Computed values

Compound; Space group; System; Method; Formation energy of ionized C at the VBM [eV]
luzonite-type In0.75Ga0.25As; P-43m, #215; C_As; derived from HSE06, and from a hydrogen-like model (on r2SCAN+rVV10's band mass), and from the study of a defect (r2SCAN+rVV10, against HSE06's band edges); 2.68
Ba3AlAs3; Cmce, #64; C_As; derived from HSE06, and from the study of a defect (r2SCAN+rVV10, against HSE06's band edges); 2.68